{"formula": "AlB5N6", "sg": "C2", "case": "(100) surface, 4.0 Å film", "xc": "r²SCAN+rVV10", "ionization potential [eV]": 6.73}
{"formula": "B5N4P", "sg": "I-4", "case": "(100) surface, 9.0 Å film", "xc": "DFT-LDA", "ionization potential [eV]": 5.47}
{"formula": "hexagonal SrAuAs(11-20) surface", "sg": "P-6m2", "case": "slab thickness = 4.4 Å", "xc": "MS-B86bl", "ionization potential [eV]": 2.96}
{"formula": "CsThS2F", "sg": "P21/m", "case": "(100) surface, 7.9 Å film", "xc": "HSEsol", "ionization potential [eV]": 5.82}
{"formula": "orthorhombic CuGa2AsSe2(010) surface", "sg": "Cmc21", "case": "slab thickness = 6.8 Å", "xc": "SOGGA", "ionization potential [eV]": 5.00}
{"formula": "monoclinic Sc3In2Te6(110) surface", "sg": "C2/m", "case": "slab thickness = 11.9 Å", "xc": "GGA-PBEsol", "ionization potential [eV]": 4.69}
{"formula": "InGa3PSb3", "sg": "P1", "case": "(010) surface, 8.5 Å film", "xc": "HSE", "ionization potential [eV]": 5.08}
{"formula": "monoclinic RbAg3Te2(110) surface", "sg": "C2/m", "case": "slab thickness = 8.7 Å", "xc": "rev-vdW-DF2", "ionization potential [eV]": 3.95}
{"formula": "orthorhombic SrLaAuSTe2(010) surface", "sg": "Cmcm", "case": "slab thickness = 14.4 Å", "xc": "HISS+SOC", "ionization potential [eV]": 4.10}
{"formula": "trigonal ordered InP0.75As0.25(11-20) surface", "sg": "P3m1", "case": "slab thickness = 8.4 Å", "xc": "r²SCAN", "ionization potential [eV]": 5.53}
{"formula": "monoclinic sodium nickel oxide(010) surface", "sg": "P21/c", "case": "slab thickness = 9.0 Å", "xc": "r²SCAN", "ionization potential [eV]": 4.18}
{"formula": "Ca2AlNbO6", "sg": "P21/c", "case": "(010) surface, 10.8 Å film", "xc": "GGA-PBEsol", "ionization potential [eV]": 5.98}